Within r2SCAN, Al2NP in P3m1 is found to have a min. optical phonon freq. at Γ (imag. as negative) of 160.5 cm^-1.
Ba₂CaZn₃O₃S₃ in #146 was studied in PBEsol, where its min. optical phonon freq. at Γ (imag. as negative) equals 58.71 cm^-1, its mean electronic dielectric constant ε_∞ equals 5.175, its directionally averaged long-wavelength refractive index equals 2.275 and its birefringence Δn (n_e − n_o) equals -0.246.
palmierite-type Ba₃Nb₂O₈ was studied in r2SCAN, where its min. optical phonon freq. at Γ (imag. as negative) equals -48.90 cm^-1, its mean electronic dielectric constant ε_∞ equals 3.560, its directionally averaged long-wavelength refractive index equals 1.887 and its birefringence Δn (n_e − n_o) equals 0.031.
Within HSE06+D3, S in P3221 is found to have a min. optical phonon freq. at Γ (imag. as negative) of 14.45 cm^-1.
Within LDA, Li2MgGa in Fm-3m is found to have a min. optical phonon freq. at Γ (imag. as negative) of 158.6 cm^-1.
Within LDA, SeTe₂ in #1 (remark: doubtful: the cells may differ in a second way, such as a distortion that only some of them made, so their differences needn't come from the stated change) is found to have a min. optical phonon freq. at Γ (imag. as negative) of 49.56 cm^-1.
Mg₂HfZrAu₄ in #123 was studied in PET-MAD-S 1.6 (machine-learned potential), where its min. optical phonon freq. at Γ (imag. as negative) equals -35.16 cm^-1.
HfZrGe₂O₈ in #8 was studied in SevenNet-0+D3(BJ) (machine-learned potential), where its min. optical phonon freq. at Γ (imag. as negative) equals 76.24 cm^-1.
Within PET-MAD-S 1.6 (machine-learned potential), In6SbAs5 in Cm is found to have a min. optical phonon freq. at Γ (imag. as negative) of 37.49 cm^-1.
AgYZn₄ in #191 was studied in HSE06, where its min. optical phonon freq. at Γ (imag. as negative) equals 68.73 cm^-1.
LiC₂N₃ in #63 was studied in rVV10, where its min. optical phonon freq. at Γ (imag. as negative) equals 41.32 cm^-1.
B2 CoSi (under biaxial strain of -2.25% in the (001) plane) was studied in r2SCAN, where its min. optical phonon freq. at Γ (imag. as negative) equals 291.7 cm^-1.
NbAu₃ in #129 was studied in r2SCAN, where its min. optical phonon freq. at Γ (imag. as negative) equals -52.66 cm^-1.
Within HSE06, TiTaMnNi in #216 (at the lattice parameters of TiTaMnIr) is found to have a min. optical phonon freq. at Γ (imag. as negative) of 187.5 cm^-1.
LaCoGa₅ in #123 was studied in HSE06, where its min. optical phonon freq. at Γ (imag. as negative) equals 62.56 cm^-1.
RhNi₂Ag₃ in #123 was studied in HISS (remark: doubtful), where its min. optical phonon freq. at Γ (imag. as negative) equals 63.54 cm^-1.
Within PET-OMat-S (machine-learned potential), ScNiAl in #194 is found to have a min. optical phonon freq. at Γ (imag. as negative) of 83.56 cm^-1.
Ga2PAs in P3m1 (+3.38% shear strain between [11-20] and [1-100]) was studied in r2SCAN, where its min. optical phonon freq. at Γ (imag. as negative) equals 42.56 cm^-1.
Within MACE-MPA-0+D3(BJ) (machine-learned potential), Sr₃Sc₂Cu₂O₅Se₂ in #139 is found to have a min. optical phonon freq. at Γ (imag. as negative) of -47.50 cm^-1.
Within HSE06, In₆Al₂O in #225 is found to have a min. optical phonon freq. at Γ (imag. as negative) of -41.49 cm^-1.
Within rVV10, HfSH₂ in #166 is found to have a min. optical phonon freq. at Γ (imag. as negative) of 44.12 cm^-1.
Ti₂CuGe in #123 was studied in HSE06, where its min. optical phonon freq. at Γ (imag. as negative) equals 126.8 cm^-1.
TiNBr in #166 (under uniaxial strain of -1% in the [11-20] direction) was studied in r2SCAN+D3(BJ), where its min. optical phonon freq. at Γ (imag. as negative) equals 83.99 cm^-1.
Within r2SCAN+D3(BJ), NbSnS₂Se₂ in #164 is found to have a min. optical phonon freq. at Γ (imag. as negative) of 28.98 cm^-1.
TaPt in Pmma was studied in SG4, where its min. optical phonon freq. at Γ (imag. as negative) equals 68.30 cm^-1.
Be₆S₅O in #157 (under biaxial strain of -0.8% in the (0001) plane) was studied in PBEsol+D3(BJ), where its min. optical phonon freq. at Γ (imag. as negative) equals 169.5 cm^-1, its mean electronic dielectric constant ε_∞ equals 5.420, its directionally averaged long-wavelength refractive index equals 2.328 and its birefringence Δn (n_e − n_o) equals 0.024.
Within PBEsol, Na₂RuBr₆ in #225 is found to have a min. optical phonon freq. at Γ (imag. as negative) of -57.10 cm^-1.
Within HISS, W₃Hg in #223 is found to have a min. optical phonon freq. at Γ (imag. as negative) of 65.96 cm^-1.
ZrPd₃ in #221 (at the lattice parameters of TiPd₃) was studied in r2SCAN, where its min. optical phonon freq. at Γ (imag. as negative) equals 163.9 cm^-1, its electron-phonon coupling parameter equals 0.072 and its electronic mean free path ℓ at 300 K equals 62.67 nm.
SrMgO₂ in #152 was studied in r2SCAN, where its min. optical phonon freq. at Γ (imag. as negative) equals 63.76 cm^-1, its mean electronic dielectric constant ε_∞ equals 3.128, its directionally averaged long-wavelength refractive index equals 1.769 and its birefringence Δn (n_e − n_o) equals 0.010.
Sr₂CdO₃ in #71 (at the lattice parameters of Ca₂CdO₃) was studied in r2SCAN, where its min. optical phonon freq. at Γ (imag. as negative) equals 124.8 cm^-1, its mean electronic dielectric constant ε_∞ equals 4.074 and its directionally averaged long-wavelength refractive index equals 2.018.
Within MACE-MPA-0+D3(BJ) (machine-learned potential), Cd₆SeTe₅ in #146 is found to have a min. optical phonon freq. at Γ (imag. as negative) of 24.51 cm^-1.